DFT results

Within PBE0-D3(BJ)//ωB97X-D3(BJ), dissociative electron attachment to gas-phase YCl2Br yielding YCl2⁻ + Br (remark: not checked against measurements) is found to have a thermochemical threshold at 0 K of 3.24 eV. the gas-phase DEA reaction GeBr2I + e⁻ → GeBrI + Br⁻ was studied in PBE0-D3(BJ)//ωB97X-D3(BJ) (remark: not checked against measurements), where its thermochemical threshold at 0 K equals -1.56 eV. Within r2SCAN-D4//ωB97X-D3(BJ), the gas-phase dissociative electron attachment e⁻ + CoCl2(NCMe) → CoCl2⁻ + MeCN (NCMe: acetonitrile) (remark: not checked against measurements) is found to have a thermochemical threshold at 0 K of -1.60 eV. the gas-phase ion-pair formation e⁻ + BMe2(OH) → BMe(OH)⁺ + CH3⁻ + e⁻ was studied in CCSD(T)//ωB97X-D3(BJ) (remark: not checked against measurements), where its thermochemical threshold at 0 K equals 10.55 eV. Within B2GP-PLYP-D3(BJ)//ωB97X-D3(BJ), dissociative electron attachment to gas-phase CoF2Cl yielding CoF2⁻ + Cl (remark: not checked against measurements; spin-contaminated) is found to have a thermochemical threshold at 0 K of 0.04 eV. Within r2SCAN-D4//ωB97X-D3(BJ), the gas-phase ion-pair formation e⁻ + SiH2(OtBu) → SiH2⁻ + OtBu⁺ (rearranged) + e⁻ (remark: not checked against measurements) is found to have a thermochemical threshold at 0 K of 8.46 eV. Within r2SCAN-D4//ωB97X-D3(BJ), the gas-phase DEA reaction SiHFBr + e⁻ → SiFBr + H⁻ (remark: not checked against measurements) is found to have a thermochemical threshold at 0 K of 1.43 eV. Within CCSD(T)//ωB97X-D3(BJ), the gas-phase dissociative ionization e⁻ + SiCl(OMe) → Si(OMe) + Cl⁺ + 2 e⁻ (remark: not checked against measurements) is found to have a thermochemical threshold at 0 K of 17.52 eV. Within ωB97M-V//ωB97X-D3(BJ), the gas-phase DI channel e⁻ + RuI3 → 2e⁻ + RuI2⁺ + I (remark: not checked against measurements; includes a large, rough spin-orbit shift; a ground state's spin is unsure) is found to have a thermochemical threshold at 0 K of 10.43 eV. the gas-phase dissociative electron attachment e⁻ + GaH(OiPr) → GaH + OiPr⁻ was studied in r2SCAN-D4//ωB97X-D3(BJ) (remark: not checked against measurements), where its thermochemical threshold at 0 K equals 0.82 eV. Within PBE0-D3(BJ)//ωB97X-D3(BJ), H⁻ formation from gaseous CHFI2 by electron-induced ion-pair dissociation, leaving CFI2⁺ (remark: not checked against measurements) is found to have a thermochemical threshold at 0 K of 10.95 eV. the gas-phase DEA reaction AlF2(NH2) + e⁻ → AlF(NH2) + F⁻ was studied in PBE0-D3(BJ)//ωB97X-D3(BJ) (remark: not checked against measurements), where its thermochemical threshold at 0 K equals 3.29 eV. the gas-phase dissociative electron attachment e⁻ + HfCl2(OiPr) → HfCl2⁻ + OiPr was studied in PBE0-D3(BJ)//ωB97X-D3(BJ) (remark: not checked against measurements), where its thermochemical threshold at 0 K equals 4.01 eV. Within PBE0-D3(BJ)//ωB97X-D3(BJ), the gas-phase ion-pair formation e⁻ + Mo(NtBu)(NMe2) → Mo(NMe2)⁻ + NtBu⁺ (rearranged) + e⁻ (remark: not checked against measurements) is found to have a thermochemical threshold at 0 K of 10.07 eV. ion-pair production in the gas phase (e + WO(OH) → WO⁺ + OH⁻ + e) was studied in ωB97M-V//ωB97X-D3(BJ) (remark: not checked against measurements), where its thermochemical threshold at 0 K equals 11.14 eV. Within ωB97M-V//ωB97X-D3(BJ), the gas-phase DI channel e⁻ + CFClBr2 → 2e⁻ + CFClBr⁺ + Br is found to have a thermochemical threshold at 0 K of 10.49 eV.